First-principles data

BaZnGe (space group P6_3/mmc, hexagonal), (0001)-plane biaxial strain: +2.4%, cell clamped out of plane by HSE06 hybrid DFT → calculated electronic band gap 0.0 eV